Crystal; Symmetry; Case; Theory; Result
FePtNi6 intermetallic; P4/mmm; +3.38% shear strain between [100] and [001]; DFT (PBEsol); "nearest-neighbor distance averaged over all atoms 2.439 Å; shortest Ni nearest-neighbour distance 2.410 Å; largest Ni–ligand distance in the first coordination shell 2.612 Å"
K2TaNbO6; P4/mmm; +3.6% shear strain between [001] and [100]; DFT (PBEsol); "nearest-neighbor distance averaged over all atoms 2.147 Å; shortest O nearest-neighbour distance 1.992 Å; largest O–ligand distance in the first coordination shell 1.997 Å"
GeS; -; isolated sheet, -0.5% biaxial strain in its plane; DFT (PBE); "nearest-neighbor distance averaged over all atoms 2.424 Å; thickness d from the bottommost to the topmost atom 2.565 Å; shortest S nearest-neighbour distance 2.424 Å; largest S–ligand distance in the first coordination shell 2.465 Å"
rock-salt CrN; Fm-3m; on the lattice of VN; DFT (PBE); "nearest-neighbor distance averaged over all atoms 2.060 Å; Cr-site bond length averaged over the 6 nearest neighbours 2.060 Å"
Sc3AlN4; C2/m; +6.75% shear strain between [100] and [010]; DFT (PBE); "nearest-neighbor distance averaged over all atoms 2.105 Å; shortest Al nearest-neighbour distance 2.042 Å; largest Al–ligand distance in the first coordination shell 2.237 Å"
Ga2NP; P-6m2; on the lattice of Al2NP; rVV10; "nearest-neighbor distance averaged over all atoms 2.112 Å; Ga-site bond length averaged over the 3 nearest neighbours 2.112 Å"
SnCd4SeTe4; R3m; on the lattice of SnPb4SeTe4; DFT (PBEsol); "nearest-neighbor distance averaged over all atoms 2.880 Å; Cd-site bond length averaged over the 6 nearest neighbours 3.212 Å"
NbTaZr2S4Se4; -; isolated sheet, -0.75% biaxial strain in its plane; r2SCAN meta-GGA; "nearest-neighbor distance averaged over all atoms 2.530 Å; thickness d from the bottommost to the topmost atom 3.138 Å; shortest Se nearest-neighbour distance 2.596 Å; largest Se–ligand distance in the first coordination shell 2.691 Å"